Computed values

We ran r2SCAN+rVV10 on La3YSb2 in Ibam and found that its plasma frequency ωp is 1.99 eV, its root-mean-square Fermi velocity is 2.96 ×10⁵ m/s, its ρ0λ product is 41.0 ×10⁻¹⁶ Ω m², its minimum plasma energy ħω_p is 1.11 eV, its Drude plasma energy (maximum over directions) is 2.57 eV and its ρλ along the most favorable axis is 26.6 ×10⁻¹⁶ Ω m².
When PtTe₅ in Cmmm is calculated with r2SCAN+rVV10, the plasma frequency ωp is 5.95 eV, the root-mean-square Fermi velocity is 13.6 ×10⁵ m/s, the ρ0λ product is 19.0 ×10⁻¹⁶ Ω m², the minimum plasma energy ħω_p is 0.91 eV, the Drude plasma energy (maximum over directions) is 10.21 eV and the ρλ along the most favorable axis is 6.46 ×10⁻¹⁶ Ω m².
When La₁₀Si₃Sb₃ in P-62m is calculated with r²SCAN, the plasma frequency ωp is 2.15 eV, the root-mean-square Fermi velocity is 2.80 ×10⁵ m/s, the ρ0λ product is 34.9 ×10⁻¹⁶ Ω m², the minimum plasma energy ħω_p is 1.92 eV, the Drude plasma energy (maximum over directions) is 2.56 eV and the ρλ along the most favorable axis is 27.7 ×10⁻¹⁶ Ω m².
When BaPdZn₃ in Cmcm is calculated with r²SCAN, the plasma frequency ωp is 3.75 eV, the root-mean-square Fermi velocity is 5.59 ×10⁵ m/s, the ρ0λ product is 20.9 ×10⁻¹⁶ Ω m², the minimum plasma energy ħω_p is 2.98 eV, the Drude plasma energy (maximum over directions) is 4.21 eV and the ρλ along the most favorable axis is 17.3 ×10⁻¹⁶ Ω m².
We ran r²SCAN on Pd₁₅CuZn₄ in P4/mmm and found that its plasma frequency ωp is 5.32 eV, its root-mean-square Fermi velocity is 3.83 ×10⁵ m/s, its ρ0λ product is 8.08 ×10⁻¹⁶ Ω m², its minimum plasma energy ħω_p is 5.14 eV, its Drude plasma energy (maximum over directions) is 5.41 eV and its ρλ along the most favorable axis is 7.94 ×10⁻¹⁶ Ω m².
We ran r²SCAN on Ca₂ScRhO₆ in P2₁/c and found that its plasma frequency ωp is 1.65 eV, its root-mean-square Fermi velocity is 1.80 ×10⁵ m/s, its ρ0λ product is 36.1 ×10⁻¹⁶ Ω m², its minimum plasma energy ħω_p is 1.54 eV, its Drude plasma energy (maximum over directions) is 1.72 eV and its ρλ along the most favorable axis is 32.6 ×10⁻¹⁶ Ω m².
We ran r²SCAN on NiSb3 in Im-3 and found that its plasma frequency ωp is 3.81 eV, its root-mean-square Fermi velocity is 4.79 ×10⁵ m/s and its ρ0λ product is 17.4 ×10⁻¹⁶ Ω m².
We ran r²SCAN on Mg₃In₅ in I4/mmm and found that its plasma frequency ωp is 8.12 eV, its root-mean-square Fermi velocity is 12.6 ×10⁵ m/s, its ρ0λ product is 9.83 ×10⁻¹⁶ Ω m², its minimum plasma energy ħω_p is 7.73 eV, its Drude plasma energy (maximum over directions) is 8.30 eV and its ρλ along the most favorable axis is 9.41 ×10⁻¹⁶ Ω m².
We ran r²SCAN on Y₆Pt₁₃Al₄ in Im-3m and found that its plasma frequency ωp is 2.79 eV, its root-mean-square Fermi velocity is 4.55 ×10⁵ m/s and its ρ0λ product is 30.4 ×10⁻¹⁶ Ω m².
We ran r²SCAN on CaCuP in P-6m2 and found that its plasma frequency ωp is 2.67 eV, its root-mean-square Fermi velocity is 4.15 ×10⁵ m/s, its ρ0λ product is 33.0 ×10⁻¹⁶ Ω m², its minimum plasma energy ħω_p is 2.11 eV, its Drude plasma energy (maximum over directions) is 2.92 eV and its ρλ along the most favorable axis is 31.3 ×10⁻¹⁶ Ω m².
We ran r²SCAN on Y₆RuIn₂ in Pmm2 and found that its plasma frequency ωp is 2.20 eV, its root-mean-square Fermi velocity is 2.27 ×10⁵ m/s, its ρ0λ product is 27.8 ×10⁻¹⁶ Ω m², its minimum plasma energy ħω_p is 1.08 eV, its Drude plasma energy (maximum over directions) is 3.48 eV and its ρλ along the most favorable axis is 12.5 ×10⁻¹⁶ Ω m².
We ran r²SCAN on Sc4Rh2PdCu in R-3m and found that its plasma frequency ωp is 4.86 eV, its root-mean-square Fermi velocity is 5.24 ×10⁵ m/s, its ρ0λ product is 11.4 ×10⁻¹⁶ Ω m², its minimum plasma energy ħω_p is 4.85 eV, its Drude plasma energy (maximum over directions) is 4.88 eV and its ρλ along the most favorable axis is 11.2 ×10⁻¹⁶ Ω m².
When La2NbPt3Si4 in P-4m2 is calculated with r²SCAN, the plasma frequency ωp is 3.11 eV, the root-mean-square Fermi velocity is 4.53 ×10⁵ m/s, the ρ0λ product is 27.2 ×10⁻¹⁶ Ω m², the minimum plasma energy ħω_p is 1.05 eV, the Drude plasma energy (maximum over directions) is 3.74 eV and the ρλ along the most favorable axis is 19.1 ×10⁻¹⁶ Ω m².
We ran r²SCAN on Pd₈PtIn₂ in C2/m and found that its plasma frequency ωp is 4.01 eV, its root-mean-square Fermi velocity is 3.86 ×10⁵ m/s, its ρ0λ product is 13.6 ×10⁻¹⁶ Ω m², its minimum plasma energy ħω_p is 3.43 eV, its Drude plasma energy (maximum over directions) is 4.30 eV and its ρλ along the most favorable axis is 11.5 ×10⁻¹⁶ Ω m².
We ran r²SCAN on EuAuIn₄ in Cmcm and found that its plasma frequency ωp is 3.84 eV, its root-mean-square Fermi velocity is 6.51 ×10⁵ m/s, its ρ0λ product is 23.6 ×10⁻¹⁶ Ω m², its minimum plasma energy ħω_p is 3.49 eV, its Drude plasma energy (maximum over directions) is 4.18 eV and its ρλ along the most favorable axis is 21.3 ×10⁻¹⁶ Ω m².
We ran r²SCAN on V₆WGe in Pm-3 and found that its plasma frequency ωp is 2.26 eV, its root-mean-square Fermi velocity is 2.01 ×10⁵ m/s and its ρ0λ product is 20.3 ×10⁻¹⁶ Ω m².